First-principles data

* Cl3Pu [P63/m, no. 176], under biaxial strain of +4.5% in the (0001) plane, other dimensions fixed: PBEsol net spin moment 1.25 μ_B/atom
* CMo [Cmcm, no. 63]: HSE06 mean atomic volume 11.0 Å³/atom
* ordered ZnSe0.25Te0.75 [Cmmm, no. 65]: r2SCAN+SOC (remark: doubtful: it includes the strain energy of another functional's geometry) E_f -0.28 eV/atom
* Sc4Ag4Al3In [Imm2]: r2SCAN+SOC E_f -0.40 eV/atom